Formula & Symmetry & Case & Method & Remark & Result \\
\hline
rhombohedral HgCdSTe & R3m & in the unit cell of HgZnSTe & r2SCAN & - & calculated E$_{g}$ 0.00 eV \\
rhombohedral NbWC$_{2}$ & R$\bar{3}$m & - & PBE & - & DOS within ~0.2 eV of E$_{F}$ 0.412 states/eV per atom; average Fermi velocity 7.080 10⁵ m/s \\
Ga3Sb2PAs4 & R3m & - & PBE & - & theoretical density 4.688 g/cm³; average nearest-neighbor distance ⟨d$_{NN}$⟩ 2.527 Å; lattice parameter along the a axis 3.998 Å; cell length c 60.12 Å; Sb-site bond length averaged over the 4 nearest neighbours 2.929 Å \\
orthorhombic Ta$_{2}$WMoS$_{8}$ & Pmm2 & - & LDA & - & ΔH$_{f}$ -1.20 eV atom⁻¹ \\
trigonal YSc$_{2}$N$_{3}$ & P$\bar{3}$m1 & uniaxially strained by -1.6% along [1$\bar{1}$00] & PET-OMAD-S+D3(BJ) (machine-learned potential) & without LO-TO splitting & maximum zone-center phonon frequency (no LO-TO splitting) 660 cm⁻¹ \\
orthorhombic ordered Zr$_{0.5}$Ti$_{0.5}$Si & Pmmm & - & PET-OMat-S (machine-learned potential) & - & Hill-averaged shear modulus G$_{H}$ 34.14 GPa; aggregate Young's modulus Y (VRH) 93.16 GPa; Poisson's ratio ν$_{H}$ in the Hill approximation 0.365; longitudinal wave velocity of the polycrystalline aggregate 5.707 km/s; transverse acoustic velocity v$_{T}$ in polycrystalline form 2.635 km/s; Debye temperature from elastic constants 347.2 K \\
trigonal Cd$_{2}$HgZnTe$_{4}$ & P3m1 & - & r2SCAN & - & volume 33.6 A^3/atom \\
trigonal Na$_{2}$LiF$_{3}$ & P$\bar{3}$m1 & -2% isotropic strain within the (0001) plane & PBE & - & volume 11.1 A^3/atom \\
LiCuO2 & P3m1 & +3.6% shear strain between [11-20] and [0001] & PBEsol & doubtful: the cell may not be fully relaxed & average nearest-neighbor distance ⟨d$_{NN}$⟩ 1.927 Å; shortest Cu nearest-neighbour distance 1.936 Å; longest Cu–neighbour distance in the first coordination sphere 2.060 Å \\
rhombohedral In$_{2}$ZnO$_{4}$ & R3m & - & MACE-MPA-0 (machine-learned potential) & - & volume 13.6 A^3/atom \\
cubic Ag$_{2}$CdPb & Fm$\bar{3}$m & - & r2SCAN & - & DOS within ~0.2 eV of E$_{F}$ 0.305 states/eV per atom; average Fermi velocity 12.48 10⁵ m/s \\
CoAg & P2/m & - & EAM (force field) & without LO-TO splitting & maximum zone-center phonon frequency (no LO-TO splitting) 246 cm⁻¹ \\